First-principles data

rev-vdW-DF2 gives N₂ adsorbed on the Mo(110) surface (remark: this method missed its lab check on binding energies) a Gibbs free energy change on adsorption (harmonic) at 200 °C and 10 Pa of -0.45 eV, a Gibbs free energy change on adsorption (harmonic) at 300 °C and 10 Pa of -0.20 eV and a Gibbs free energy change on adsorption (harmonic) at 400 °C and 10 Pa of 0.04 eV.